Simulation summary

Crystal; Space group; Case; Method; Remark; Result
zinc-blende gallium monoarsenide; No. 216; Mg_{Ga}–V_{Ga}, charge -2, atom: Mg with 4 As at 2.55 to 2.73 Å, part of the defect; r2SCAN; -; Bader charge of Mg (ground state) 1.53 e
Ti3SiC2 (titanium carbosilicide); No. 194; magnesium interstitial migration; r2SCAN; -; "Bader charge of Mg (at the transition state) 1.46 e; magnetic moment of Mg (at the transition state) 0 μB; relaxation volume (at the transition state) 16.2 Å³; shortest Mg-Si distance (at the transition state) 2.47 Å; shortest Mg-Ti distance (at the transition state) 2.57 Å; shortest Mg-C distance (at the transition state) 3.19 Å"
bare NiAl(110); -; Mg atom (bonded to 5 C, and to 2 Ni and Al of the surface) of adsorbed MgCp2 (with a ligand detached from its metal), coverage 1.08 per nm²; r2SCAN on r2SCAN+rVV10 geometries; partly dissociated, with a bond stretched by over 18%; "Bader charge of Mg (ground state) 1.58 e; Bader charge of Mg (with the core hole, counting its charge) 1.27 e; adsorbate's gain of Bader electrons with the core hole (which overstates the charge transfer) 1.22"
MgO; Fm-3m; B on Mg's site next to N on O's site, charge -2; r2SCAN; -; "Bader charge of Mg (mean over 2 atoms 2.2 Å from the defect's centre) 1.66 e; Bader charge of Mg (mean over 2 atoms 2.3 Å from the defect's centre) 1.66 e; Bader charge of Mg (one atom 2.7 Å from the defect's centre) 1.66 e; Bader charge of O (mean over 4 atoms 2.8 Å from the defect's centre) -1.63 e; Bader charge of Mg (one atom 3.2 Å from the defect's centre) 1.67 e; Bader charge of O (mean over 4 atoms 3.5 Å from the defect's centre) -1.67 e"